DFT results

| compound | space group | system | method | electron affinity (EA) [eV] |
|---|---|---|---|---|
| Hf$_{3}$S$_{4}$Se$_{2}$ | C2/m, no. 12 | isolated sheet, thickness 1 layer | rev-vdW-DF2 | 5.2 |
| chalcopyrite In$_{0.5}$Ga$_{0.5}$P(1 1 0) | I$\bar{4}$2d, no. 122 | slab thickness = 4.0 Å | HSE06@PBE | 3.4 |